DFT results

crystal & functional & conduction band offset of In₀.₆₈₇₅Al₀.₃₁₂₅As₀.₈₇₅P₀.₁₂₅ with respect to InP [eV] & valence band offset of InP with respect to In₀.₆₈₇₅Al₀.₃₁₂₅As₀.₈₇₅P₀.₁₂₅ [eV] & theoretical band gap E_g of InP [eV] & theoretical band gap E_g of In₀.₆₈₇₅Al₀.₃₁₂₅As₀.₈₇₅P₀.₁₂₅ [eV] \\
\hline
junction between InP and In₀.₆₈₇₅Al₀.₃₁₂₅As₀.₈₇₅P₀.₁₂₅ on a (001) InP substrate & HSE06 + SOC & 0.013 & -0.285 & 1.384 & 1.113 \\